{"compound": "VIrGa", "space_group": "P-62m", "system": "(10-10) surface, 18.6 Å film", "method": "DFT (r2SCAN)", "work function [eV]": 4.62}
{"compound": "Bi2InSbTe6", "system": "(010) surface slab, about 10 Å thick (on the ordered crystal's own axes), with V for the outermost Sb", "method": "HISS", "remark": "doubtful: this k-mesh is coarse for a metal", "work function [eV]": 4.48}
{"compound": "Ir3CuAl4(110) slab", "space_group": "P4/mmm", "system": "8.4 Å film", "method": "DFT (PBEsol)", "work function [eV]": 5.06}
{"compound": "NiSi", "system": "(001) surface slab, about 8 Å thick", "method": "DFT (r2SCAN)", "work function [eV]": 4.43}
{"compound": "TaWN", "space_group": "P31m", "system": "(10-10) surface, 4.5 Å film", "method": "DFT (r2SCAN)", "work function [eV]": 3.93}
{"compound": "Y2ScGe2(100) slab", "space_group": "P4/mbm", "system": "14.5 Å film", "method": "DFT-LDA", "work function [eV]": 3.34}
{"compound": "NbV4W5", "space_group": "P4/mmm", "system": "(110) surface, 4.4 Å film", "method": "hybrid DFT (HSE06)", "work function [eV]": 4.71}
{"compound": "Ni2AlP(010) slab", "space_group": "P2_1/c", "system": "8.2 Å film", "method": "DFT (PBEsol)", "work function [eV]": 4.72}
{"compound": "LaCoC(010) slab", "space_group": "P2_1/c", "system": "9.4 Å film", "method": "HSE12s+SOC", "work function [eV]": 2.56}
{"compound": "Zr2TiSnTe8", "space_group": "P2/m", "system": "2D sheet, 1 layer", "method": "DFT (r2SCAN)", "work function [eV]": 5.27}
{"compound": "Ag5In2Sn2(010) slab", "space_group": "P-1", "system": "10.1 Å film", "method": "HISS", "work function [eV]": 4.11}
{"compound": "Hf2AsP(11-20) slab", "space_group": "R3m", "system": "7.3 Å film", "method": "DFT (r2SCAN)", "work function [eV]": 4.03}